DFT results

W3Se5S (Cmc21) / HSE06+D3 / E_form: -0.68 eV atom⁻¹
Au(321) (#229) / r2SCAN / surface energy per unit area: 0.88 J/m²; vs experiment: Au (fcc, Fm-3m): mean surface energy = 1.4 J/m² (solid surface tension)
Sc2FeCo5B2 (#127), elements: metals / r2SCAN / lowest formation energy of an AB + BA antisite defect pair: 1.09 eV
Au4HgSb12 (Im-3) / r2SCAN / D_calc: 8.63 g/cc / ΔE vs. competing phases: 35 meV per atom / cohesive energy of the solid: 2.62 eV atom⁻¹ / electronic density of states at the Fermi level N(EF): 0.30 per eV per atom
Pd4Sb(231) (#87) / r2SCAN / surface energy per unit area: 1.27 J/m²
Mg3Hg4Si3S13 (#218) / HSE06 / theoretical minimum direct band gap: 1.95 eV
AsTe2 (C2) / r2SCAN+rVV10 / theoretical minimum direct band gap: 0.48 eV
LiTaGa2 (P4/mmm) / PBEsol / net magnetization: 0.00 Bohr magnetons per atom
LiCaCuSnS4 (#82) / r2SCAN+rVV10 / shear modulus: 11 GPa / Young's modulus (Y): 30 GPa
CoOsAl2 (Fm-3m) / r2SCAN, from the Fermi surface / mean plasma energy ħω_p: 5.33 eV
KZnAs (#129), elements: metals / r2SCAN+rVV10 / lowest formation energy of an AB + BA antisite defect pair: 3.41 eV
SrCa3Zr16C12N8 (#166) / r2SCAN / bulk modulus B0: 203 GPa
Sr3Cu2Mo4O16 (#1) / r2SCAN+U / shear modulus: 20 GPa / Young's modulus (Y): 54 GPa
Ba5V3O13 (#176) / r2SCAN+U / maximum on-site magnetic moment: 0.91 μ_B / magnetisation μ0M: 0.00 T / min(E_non-FM) − EFM: -3 meV per magnetic atom
Mn7Pd9 (I4/mmm), (111) surface / r2SCAN / H2S adsorption energy ΔE_ads in the molecular state from r2SCAN: -0.47 eV
Cs4PtSn9 (#13) / r2SCAN+rVV10 / shear modulus: 3 GPa / Young's modulus (Y): 8 GPa